When intermetallic PdPt2Ga2 (R-3m) is calculated with r2SCAN meta-GGA, the Pd 4d partial density of states at the Fermi level per eV per Pd atom is 0.16, the Pt 5d partial density of states at the Fermi level per eV per Pt atom is 0.17, the Ga 4s partial density of states at the Fermi level per eV per Ga atom is 0.033 and the Ga 4p partial density of states at the Fermi level per eV per Ga atom is 0.16.
When intermetallic Sr3In2Sn3 (Cmcm) is calculated with r2SCAN meta-GGA, the Sr 4d partial density of states at the Fermi level per eV per Sr atom is 0.24, the In 5s partial density of states at the Fermi level per eV per In atom is 0.050, the In 5p partial density of states at the Fermi level per eV per In atom is 0.16, the Sn 5s partial density of states at the Fermi level per eV per Sn atom is 0.032 and the Sn 5p partial density of states at the Fermi level per eV per Sn atom is 0.24.
When intermetallic LiMgPtSn (F-43m) is calculated with r2SCAN meta-GGA, the Pt 5d partial density of states at the Fermi level per eV per Pt atom is 0.21, the Sn 5s partial density of states at the Fermi level per eV per Sn atom is 0.039 and the Sn 5p partial density of states at the Fermi level per eV per Sn atom is 0.55.
When magnesium rhodium boride (MgRh3B) (Pm-3m) is calculated with r2SCAN meta-GGA, the Rh 4d partial density of states at the Fermi level per eV per Rh atom is 0.89 and the B 2p partial density of states at the Fermi level per eV per B atom is 0.11.
We ran r2SCAN+rVV10 on barium palladium phosphide (BaPd2P) (I4_1/amd) and found that its Ba 5d partial density of states at the Fermi level per eV per Ba atom is 0.15, its Pd 4d partial density of states at the Fermi level per eV per Pd atom is 0.21 and its P 3p partial density of states at the Fermi level per eV per P atom is 0.44.
We ran r2SCAN meta-GGA on lanthanum nickel platinum antimonide (LaNiPtSb2) (P4/nmm) and found that its La 5d partial density of states at the Fermi level per eV per La atom is 0.36, its La 4f partial density of states at the Fermi level per eV per La atom is 0.089, its Ni 3d partial density of states at the Fermi level per eV per Ni atom is 0.30, its Pt 5d partial density of states at the Fermi level per eV per Pt atom is 0.30, its Sb 5s partial density of states at the Fermi level per eV per Sb atom is 0.029 and its Sb 5p partial density of states at the Fermi level per eV per Sb atom is 0.25.
We ran r2SCAN meta-GGA on potassium copper selenide (K3Cu8Se6) (C2/m) and found that its Cu 3d partial density of states at the Fermi level per eV per Cu atom is 0.29 and its Se 4p partial density of states at the Fermi level per eV per Se atom is 0.50.
We ran r2SCAN meta-GGA on intermetallic LaNi2Cu (R-3m) and found that its La 5d partial density of states at the Fermi level per eV per La atom is 0.73, its La 4f partial density of states at the Fermi level per eV per La atom is 0.047, its Ni 3d partial density of states at the Fermi level per eV per Ni atom is 0.50 and its Cu 3d partial density of states at the Fermi level per eV per Cu atom is 0.17.
We ran r2SCAN meta-GGA on intermetallic LaNb2Al4 (I4/mmm) and found that its La 5d partial density of states at the Fermi level per eV per La atom is 0.89, its La 4f partial density of states at the Fermi level per eV per La atom is 0.091, its Nb 4d partial density of states at the Fermi level per eV per Nb atom is 1.43 and its Al 3p partial density of states at the Fermi level per eV per Al atom is 0.42.
When intermetallic HfIrAl (P-62m) is calculated with r2SCAN meta-GGA, the Hf 5d partial density of states at the Fermi level per eV per Hf atom is 0.46, the Ir 5d partial density of states at the Fermi level per eV per Ir atom is 0.37 and the Al 3p partial density of states at the Fermi level per eV per Al atom is 0.35.
We ran r2SCAN meta-GGA on HfZr2RhAu2Al3 (Amm2) and found that its Hf 5d partial density of states at the Fermi level per eV per Hf atom is 0.69, its Zr 4d partial density of states at the Fermi level per eV per Zr atom is 0.73, its Rh 4d partial density of states at the Fermi level per eV per Rh atom is 0.27, its Au 5d partial density of states at the Fermi level per eV per Au atom is 0.11 and its Al 3p partial density of states at the Fermi level per eV per Al atom is 0.25.
We ran r2SCAN meta-GGA on intermetallic BaMg2RhZn (P4/mmm) and found that its Ba 5d partial density of states at the Fermi level per eV per Ba atom is 1.19, its Rh 4d partial density of states at the Fermi level per eV per Rh atom is 0.19 and its Zn 3d partial density of states at the Fermi level per eV per Zn atom is 0.008.
We ran r2SCAN meta-GGA on intermetallic Ca3MgZn3 (C2/m) and found that its Ca 3d partial density of states at the Fermi level per eV per Ca atom is 0.72 and its Zn 3d partial density of states at the Fermi level per eV per Zn atom is 0.005.
We ran r2SCAN meta-GGA on Sr2CdTcO6 (P-1) and found that its Sr 4d partial density of states at the Fermi level per eV per Sr atom is 0.032, its Cd 4d partial density of states at the Fermi level per eV per Cd atom is 0.004, its Tc 4d partial density of states at the Fermi level per eV per Tc atom is 0.77 and its O 2p partial density of states at the Fermi level per eV per O atom is 0.094.
We ran r2SCAN meta-GGA on nickel tin sulfide (NiSnS) (P2_13) and found that its Ni 3d partial density of states at the Fermi level per eV per Ni atom is 0.15, its Sn 5s partial density of states at the Fermi level per eV per Sn atom is 0.016, its Sn 5p partial density of states at the Fermi level per eV per Sn atom is 0.053 and its S 3p partial density of states at the Fermi level per eV per S atom is 0.072.
When NbRh5Zn4 (P4/mmm) is calculated with r2SCAN meta-GGA, the Nb 4d partial density of states at the Fermi level per eV per Nb atom is 1.40, the Rh 4d partial density of states at the Fermi level per eV per Rh atom is 0.62 and the Zn 3d partial density of states at the Fermi level per eV per Zn atom is 0.016.
When scandium chromium gallium carbide (Sc2CrGaC) (P4/mmm) is calculated with r2SCAN meta-GGA, the Sc 3d partial density of states at the Fermi level per eV per Sc atom is 0.47, the Cr 3d partial density of states at the Fermi level per eV per Cr atom is 0.67, the Ga 4s partial density of states at the Fermi level per eV per Ga atom is 0.028, the Ga 4p partial density of states at the Fermi level per eV per Ga atom is 0.31 and the C 2p partial density of states at the Fermi level per eV per C atom is 0.16.
We ran r2SCAN+rVV10 on Tl4Se2S (Cmcm) and found that its Tl 6s partial density of states at the Fermi level per eV per Tl atom is 0.023, its Tl 6p partial density of states at the Fermi level per eV per Tl atom is 0.011, its Se 4p partial density of states at the Fermi level per eV per Se atom is 0.054 and its S 3p partial density of states at the Fermi level per eV per S atom is 0.059.
When intermetallic BaMg3In2 (C2/m) is calculated with r2SCAN meta-GGA, the Ba 5d partial density of states at the Fermi level per eV per Ba atom is 0.58, the In 5s partial density of states at the Fermi level per eV per In atom is 0.027 and the In 5p partial density of states at the Fermi level per eV per In atom is 0.91.
We ran r2SCAN meta-GGA on Ti4C3As (P6_3/mmc) and found that its Ti 3d partial density of states at the Fermi level per eV per Ti atom is 0.64, its C 2p partial density of states at the Fermi level per eV per C atom is 0.12, its As 4s partial density of states at the Fermi level per eV per As atom is 0.014 and its As 4p partial density of states at the Fermi level per eV per As atom is 0.65.
When manganese nickel zinc nitride (Mn2NiZnN) (P4/mmm) is calculated with r2SCAN meta-GGA, the Mn 3d partial density of states at the Fermi level per eV per Mn atom is 0.58, the Ni 3d partial density of states at the Fermi level per eV per Ni atom is 0.53, the Zn 3d partial density of states at the Fermi level per eV per Zn atom is 0.009 and the N 2p partial density of states at the Fermi level per eV per N atom is 0.082.
We ran r2SCAN meta-GGA on intermetallic YNi3Ga4 (P4/mmm) and found that its Y 4d partial density of states at the Fermi level per eV per Y atom is 0.71, its Ni 3d partial density of states at the Fermi level per eV per Ni atom is 0.59, its Ga 4s partial density of states at the Fermi level per eV per Ga atom is 0.050 and its Ga 4p partial density of states at the Fermi level per eV per Ga atom is 0.34.
We ran r2SCAN meta-GGA on intermetallic Y2Cu2Ga3 (Cmcm) and found that its Y 4d partial density of states at the Fermi level per eV per Y atom is 0.80, its Cu 3d partial density of states at the Fermi level per eV per Cu atom is 0.19, its Ga 4s partial density of states at the Fermi level per eV per Ga atom is 0.027 and its Ga 4p partial density of states at the Fermi level per eV per Ga atom is 0.53.
We ran r2SCAN meta-GGA on intermetallic Ti2RhGa (P4/mmm) and found that its Ti 3d partial density of states at the Fermi level per eV per Ti atom is 1.03, its Rh 4d partial density of states at the Fermi level per eV per Rh atom is 0.59, its Ga 4s partial density of states at the Fermi level per eV per Ga atom is 0.058 and its Ga 4p partial density of states at the Fermi level per eV per Ga atom is 0.26.